First-principles data

Measurements on NbO4Y (C2/c) find a density of 5.52 g/cm³. DFT-PBE gives NbO₄Y in I4₁/amd, tetragonal a crystal density of 4.58 g/cc, a formation energy with respect to competing phases of 75 meV/atom and a cohesion energy of 7.04 eV atom⁻¹.

DFT-r2SCAN predicts that Sr2MnRuO6 in P4/mmm has a crystal density of 6.03 g/cc, a formation energy with respect to competing phases of 28 meV/atom, a cohesion energy of 5.33 eV atom⁻¹ and a total density of states (TDOS) at EF of 0.15 per eV per atom.

DFT-PBE predicts that Hf5Sn2S12 in C2/m has a crystal density of 5.03 g/cc, a formation energy with respect to competing phases of 37 meV/atom and a cohesion energy of 5.26 eV atom⁻¹.

r²SCAN+U predicts that AlFe₃O₆ in R3, rhombohedral has a crystal density of 4.95 g/cc and a formation energy with respect to competing phases of 26 meV/atom.

DFT-r2SCAN gives CdFe₂S₄ in I-42m, tetragonal a crystal density of 3.79 g/cc, a formation energy with respect to competing phases of 52 meV/atom and a cohesion energy of 3.74 eV atom⁻¹.

DFT-r2SCAN gives CoIrNi₅ in P1, triclinic a crystal density of 11.53 g/cc, a formation energy with respect to competing phases of 10 meV/atom, a cohesion energy of 5.02 eV atom⁻¹ and a total density of states (TDOS) at EF of 0.93 per eV per atom.

DFT-PBE predicts that La2Pd2Sn in P4/mbm has a crystal density of 8.07 g/cc, a formation energy with respect to competing phases of -17 meV/atom, a cohesion energy of 4.72 eV atom⁻¹ and a total density of states (TDOS) at EF of 0.60 per eV per atom.

DFT-r2SCAN predicts that Ba₂CaLu₂O₆ in I4/mmm, tetragonal has a crystal density of 6.92 g/cc and a cohesion energy of 6.18 eV atom⁻¹.

r²SCAN+rVV10 predicts that As₄Fe₄K in Cmmm, orthorhombic has a crystal density of 4.56 g/cc, a cohesion energy of 3.81 eV atom⁻¹ and a total density of states (TDOS) at EF of 0.266 per eV per atom.

DFT-r2SCAN gives MnPd3Be in Pm-3m a crystal density of 8.68 g/cc, a formation energy with respect to competing phases of 290 meV/atom, a cohesion energy of 4.10 eV atom⁻¹ and a total density of states (TDOS) at EF of 0.06 per eV per atom.

r²SCAN+rVV10 predicts that CuLuSe₃Sr in Cmcm, orthorhombic has a crystal density of 6.68 g/cc, a formation energy with respect to competing phases of -36 meV/atom and a cohesion energy of 4.89 eV atom⁻¹.

DFT-r2SCAN gives Ti2Mo2C3P in P63/mmc a crystal density of 6.57 g/cc, a cohesion energy of 6.52 eV atom⁻¹ and a total density of states (TDOS) at EF of 0.22 per eV per atom.

r²SCAN+U predicts that AgCl₈Fe₂ in C2/m, monoclinic has a crystal density of 2.56 g/cc and a formation energy with respect to competing phases of 19 meV/atom.

r²SCAN+rVV10 predicts that Li₂S₂V in P-3m1, trigonal has a crystal density of 2.82 g/cc, a formation energy with respect to competing phases of 80 meV/atom and a cohesion energy of 4.23 eV atom⁻¹.

DFT-r2SCAN gives AlCoCrFe in F-43m, cubic a crystal density of 6.80 g/cc, a cohesion energy of 4.22 eV atom⁻¹ and a total density of states (TDOS) at EF of 0.146 per eV per atom.

DFT-r2SCAN predicts that Fe₆Ga₆Ti in Immm, orthorhombic has a crystal density of 7.48 g/cc, a cohesion energy of 4.04 eV atom⁻¹ and a total density of states (TDOS) at EF of 0.421 per eV per atom.

r²SCAN+U predicts that Ca₂Co₃O₈ in P-1, triclinic has a crystal density of 4.43 g/cc.

As measured, H2LiO4P (Pna21) has a density of 2.03 g/cm³. r²SCAN+D4 gives H₂LiO₄P in P2/c, monoclinic a crystal density of 2.29 g/cc.

DFT-r2SCAN gives KGaGe2Se6 in P1 a crystal density of 4.30 g/cc, a formation energy with respect to competing phases of -8 meV/atom and a cohesion energy of 3.33 eV atom⁻¹.

DFT-r2SCAN gives AlGeMn₂Th in I4mm, tetragonal a crystal density of 7.60 g/cc, a formation energy with respect to competing phases of 52 meV/atom, a cohesion energy of 4.42 eV atom⁻¹ and a total density of states (TDOS) at EF of 0.58 per eV per atom.

DFT-r2SCAN predicts that Tl3Bi2Mn2Cl13 in Cm has a crystal density of 4.53 g/cc, a formation energy with respect to competing phases of 66 meV/atom and a cohesion energy of 2.97 eV atom⁻¹.

r²SCAN+rVV10 gives As₂I₉Rb₃ in P-3m1, trigonal a crystal density of 4.55 g/cc, a formation energy with respect to competing phases of 8 meV/atom and a cohesion energy of 2.41 eV atom⁻¹.

DFT-r2SCAN gives Ag₃Cu₂Fe₂Y₁₂ in Immm, orthorhombic a crystal density of 5.57 g/cc, a cohesion energy of 4.04 eV atom⁻¹ and a total density of states (TDOS) at EF of 0.714 per eV per atom.

DFT-r2SCAN predicts that Li3CuS2 in R3m has a crystal density of 2.80 g/cc, a formation energy with respect to competing phases of 18 meV/atom and a cohesion energy of 3.59 eV atom⁻¹.